First-principles data

We ran DFT (r2SCAN) on AuGaO2 in P63/mmc and found that its volume is 12.0 Å³/atom.
When Eu3Ti2O7 in I4/mmm is calculated with DFT (r2SCAN), the volume is 12.7 Å³/atom.